First-principles data

With MACE-MPA-0 (machine-learned potential), we obtain for Ba2CaHf3O9 [P4/mmm] an elastic constant C44 of 71.54 GPa, a Poisson's ratio (Hill average) of 0.268, a longitudinal speed of sound in a polycrystal of 6.088 km/s, a transverse speed of sound in a polycrystal of 3.426 km/s and an elastic Debye temperature of 465.4 K.

Calculations on PbSnSe2 [R-3m] with LDA yield an elastic constant C44 of 55.32 GPa, a Poisson's ratio (Hill average) of 0.249, a longitudinal speed of sound in a polycrystal of 3.741 km/s, a transverse speed of sound in a polycrystal of 2.164 km/s and an elastic Debye temperature of 240.3 K.